DFT results

formula & case & theory & remark & result \\
\hline
reaction Ni(dmap)2* → Ni(CH3N(CH3)CH2C(CH3)O)(dmap)* + H* on Al-terminated NiAl(100) & dmap: 1-dimethylamino-2-propoxide & rev-vdW-DF2 & the barrier may be too low, as DFT didn't follow the whole path & transition-state C–H bond length for the bond being broken 1.96 Å; magnitude of the TS imaginary frequency with the slab atoms held fixed 531 cm^-1; net charge on the adsorbate at the saddle point (Bader partitioning) -3.38 e; ΔE_ZPE‡ for the forward reaction -0.23 eV \\
reaction Cu(dmap)2* → Cu(CH3N(CH3)CH2C(CH3)O)(dmap)* + H* on Al-terminated θ-CuAl2(001) precovered with 2.7 C2H5 per nm² & 1.83 nm² cell, dmap: 1-dimethylamino-2-propoxide & rev-vdW-DF2 & further bonds break past the saddle & transition-state C–H bond length for the bond being broken 1.97 Å; magnitude of the TS imaginary frequency with the slab atoms held fixed 427 cm^-1; net charge on the adsorbate at the saddle point (Bader partitioning) -2.72 e; ΔE_ZPE‡ for the forward reaction -0.20 eV \\
CH3CH2CH2C* dissociation to CH3CH2CHC* and H* on Mo/Si-terminated t-MoSi2(110) & - & rev-vdW-DF2 & - & transition-state C–H bond length for the bond being broken 1.76 Å; magnitude of the TS imaginary frequency with the slab atoms held fixed 645 cm^-1; net charge on the adsorbate at the saddle point (Bader partitioning) -1.68 e; ΔE_ZPE‡ for the forward reaction -0.15 eV \\
reaction Ir(MeCp)(cod)* → Ir(cyclo[C(CH2)CHCHCHCH])(cod)* + H* on Ir(111) precovered with 3.7 NH per nm² & 1.61 nm² cell, cod: 1,5-cyclooctadiene & rev-vdW-DF2 & the layer has a lower arrangement that the search missed; the search may have missed a lower arrangement of the layer & transition-state C–H bond length for the bond being broken 1.54 Å; magnitude of the TS imaginary frequency with the slab atoms held fixed 758 cm^-1; net charge on the adsorbate at the saddle point (Bader partitioning) -0.02 e; ΔE_ZPE‡ for the forward reaction -0.16 eV \\
bond-breaking step CH3CH2OH* → CH2CH2OH* + hydrogen adatom on ruthenium (0001) with a preadsorbed PF3 density of 2.9 nm⁻² & periodic surface cell of 1.02 square nanometres & rev-vdW-DF2 & - & transition-state C–H bond length for the bond being broken 1.53 Å; magnitude of the TS imaginary frequency with the slab atoms held fixed 960 cm^-1; net charge on the adsorbate at the saddle point (Bader partitioning) -0.04 e; ΔE_ZPE‡ for the forward reaction -0.15 eV \\
decomposition of Ti(CH3)Cl3* into Ti(CH2)Cl3* and H* over Si-terminated C54 TiSi2(111) with N(CH3)2 preadsorbed at 3.7 × 10¹⁴ cm⁻² & periodic surface cell of 1.36 square nanometres & rev-vdW-DF2 & the barrier may be far too high, as the path may not begin at the reactant's lowest pose & transition-state C–H bond length for the bond being broken 1.52 Å; magnitude of the TS imaginary frequency with the slab atoms held fixed 933 cm^-1; net charge on the adsorbate at the saddle point (Bader partitioning) -1.19 e; ΔE_ZPE‡ for the forward reaction -0.09 eV \\
surface reaction CH2CHC(ads) + O(ads) → CHCHC(ads) + OH(ads) on Pt(111) & - & rev-vdW-DF2 & - & transition-state C–H bond length for the bond being broken 1.32 Å; d(H–O) at the transition state for the incipient bond 1.28 Å; magnitude of the TS imaginary frequency with the slab atoms held fixed 1335 cm^-1; net charge on the adsorbate at the saddle point (Bader partitioning) -0.72 e; ΔE_ZPE‡ for the forward reaction -0.15 eV \\
H transfer from adsorbed CH3CN to the Ni/Si-terminated NiSi(010) surface (unit cell with b < a < c) to give CH2CN* and H* & - & rev-vdW-DF2 & - & transition-state C–H bond length for the bond being broken 1.55 Å; magnitude of the TS imaginary frequency with the slab atoms held fixed 1024 cm^-1; net charge on the adsorbate at the saddle point (Bader partitioning) -1.91 e; ΔE_ZPE‡ for the forward reaction -0.17 eV \\
reaction Rh(C2H4)2(acac)* → Rh(CH3C(O)CHC(CH2)O)(C2H4)2* + H* on Rh(111) precovered with 10.2 H per nm² & 1.57 nm² cell, acac: acetylacetonate & rev-vdW-DF2 & - & transition-state C–H bond length for the bond being broken 1.41 Å; magnitude of the TS imaginary frequency with the slab atoms held fixed 747 cm^-1; net charge on the adsorbate at the saddle point (Bader partitioning) -0.24 e; ΔE_ZPE‡ for the forward reaction -0.16 eV \\
N(CH3)2* dissociation into CH3NCH2* and H* on Si-terminated NbSi2(10-12) with 5.9 preadsorbed N atoms per nm² & periodic surface cell of 1.53 square nanometres & rev-vdW-DF2 & the layer has a lower arrangement that the search missed; the surface itself rearranges; the barrier may be too low, as DFT didn't follow the whole path & transition-state C–H bond length for the bond being broken 1.76 Å; magnitude of the TS imaginary frequency with the slab atoms held fixed 247 cm^-1; net charge on the adsorbate at the saddle point (Bader partitioning) -0.81 e; ΔE_ZPE‡ for the forward reaction -0.17 eV \\
reaction Co(acac)2* → Co(CH3C(O)CHC(CH2)O)(acac)* + H* on Si-terminated CoSi2(111) precovered with 4.0 CH3 per nm² & 1.49 nm² cell, acac: acetylacetonate & rev-vdW-DF2 & the surface itself rearranges & transition-state C–H bond length for the bond being broken 1.54 Å; magnitude of the TS imaginary frequency with the slab atoms held fixed 833 cm^-1; net charge on the adsorbate at the saddle point (Bader partitioning) -1.46 e; ΔE_ZPE‡ for the forward reaction -0.15 eV \\
CH2CHC* → CHCHC* + H* on Si/Ti-terminated Ti5Si3(0001) & - & rev-vdW-DF2 & the program warned about an electronic state & transition-state C–H bond length for the bond being broken 1.49 Å; magnitude of the TS imaginary frequency with the slab atoms held fixed 975 cm^-1; net charge on the adsorbate at the saddle point (Bader partitioning) -2.04 e; ΔE_ZPE‡ for the forward reaction -0.13 eV \\
hydrogen transfer from CH3N* to the Sc/Si-terminated ScSi(010) surface (c < a < b axis convention) to give CH2N* and H* & - & rev-vdW-DF2 & - & transition-state C–H bond length for the bond being broken 1.69 Å; magnitude of the TS imaginary frequency with the slab atoms held fixed 756 cm^-1; net charge on the adsorbate at the saddle point (Bader partitioning) -1.31 e; ΔE_ZPE‡ for the forward reaction -0.20 eV \\
*Mo(N(CH3)2)4 → *Mo(CH3NCH2)(N(CH3)2)3 + *H over Zn/Mo(110) (Zn precoverage 14.3 atoms/nm²) & periodic surface cell of 1.75 square nanometres & rev-vdW-DF2 & the barrier may be too high, as the path starts above the reactants' lowest state & transition-state C–H bond length for the bond being broken 2.13 Å; magnitude of the TS imaginary frequency with the slab atoms held fixed 408 cm^-1; net charge on the adsorbate at the saddle point (Bader partitioning) -0.31 e; ΔE_ZPE‡ for the forward reaction -0.14 eV \\
the reaction CH3C(CH2)CH3* → CH3C(CH)CH3* + H* on Al-terminated D023-ZrAl3(110) & - & rev-vdW-DF2 & - & transition-state C–H bond length for the bond being broken 1.83 Å; magnitude of the TS imaginary frequency with the slab atoms held fixed 862 cm^-1; net charge on the adsorbate at the saddle point (Bader partitioning) -2.03 e; ΔE_ZPE‡ for the forward reaction -0.19 eV \\
bond scission of adsorbed CH3N(C)CHCH(O)N(CH2)CH3 that gives CH3N(C)CHCH(O)N(CH)CH3* and H* on cobalt (0001) & - & rev-vdW-DF2 & - & transition-state C–H bond length for the bond being broken 1.70 Å; magnitude of the TS imaginary frequency with the slab atoms held fixed 838 cm^-1; net charge on the adsorbate at the saddle point (Bader partitioning) -1.44 e; ΔE_ZPE‡ for the forward reaction -0.17 eV \\